{"compound": "PbGe2SiO8", "space_group": "Pmmm", "system": "lattice parameters set to SnGe2SiO8 values", "method": "hybrid DFT (HSE06)", "theoretical band gap [eV]": 2.29}
{"compound": "orthorhombic SiS2", "system": "+2.4% equibiaxial strain in (001), other strain components zero", "method": "PBE+D3(BJ)", "hole mass (harmonic mean over directions) [m_e]": 1.713, "energy relative to the unstrained cell [meV/atom]": 1.963, "mean in-plane stress, positive in tension [GPa]": 0.499}
{"compound": "AlInN2", "space_group": "R-3m", "system": "ε = +2.25% along [0001], all other strain components zero", "method": "HSE06@PBE", "theoretical smallest direct gap [eV]": 3.353, "observed": "Al0.5In0.5N (alloy, wurtzite, P63mc): optical gap 2.56 eV (film, sputtered on sapphire, degenerate n-type 10^20-10^21 cm-3, Burstein-Moss shifted)"}
{"compound": "GaS", "system": "sheet, +2.4% biaxial strain in its plane", "method": "r2SCAN+SOC", "lowest optical phonon at the zone centre (negative if imaginary) [cm⁻¹]": 73.36}
{"compound": "Mg3Zn2O5", "space_group": "I4/mmm", "system": "pressure: 20 GPa", "method": "revTPSS", "theoretical smallest direct gap [eV]": 3.811}
{"compound": "Ca2F3Cl", "space_group": "R3m", "method": "SevenNet-0 (machine-learned potential)", "bulk modulus [GPa]": 49}
{"compound": "YScB2N4", "space_group": "Cm", "method": "DFT (r2SCAN)", "remark": "doubtful", "mean electron mass [m_e]": 0.93}
{"compound": "Y2InN3", "space_group": "Immm", "method": "SevenNet-0+D3(BJ) (machine-learned potential)", "shear modulus (Hill average) [GPa]": 75.61, "Young's modulus (Hill average) [GPa]": 194.5, "Poisson's ratio (Hill average)": 0.286, "longitudinal speed of sound in a polycrystal [km/s]": 6.169, "transverse speed of sound in a polycrystal [km/s]": 3.377, "elastic Debye temperature [K]": 465.5}
{"compound": "Na2Sb2TeSe3", "space_group": "Pm", "method": "DFT (PBEsol)", "remark": "doubtful", "static permittivity": 59.1}
{"compound": "ScGa2AlO6", "space_group": "R3", "system": "-2.4% strain applied along the [0001] axis", "method": "DFT (PBE)", "hole mass (harmonic mean over directions) [m_e]": 1.073}
{"compound": "Zn2SeTe", "space_group": "P3m1", "system": "shear strain of +1.5% between the [1-100] and [0001] directions", "method": "HSE06@PBE", "theoretical band gap [eV]": 1.36, "observed": "unstrained ZnSe0.5Te0.5 (alloy, F-43m): band gap 2.12 eV"}
{"compound": "monoclinic ZrO2", "method": "DFT (r2SCAN)", "remark": "doubtful: it includes the strain energy of another functional's geometry", "energy of formation [eV/atom]": -3.74, "observed": "formation enthalpy -258.2 kcal/mol (baddeleyite)"}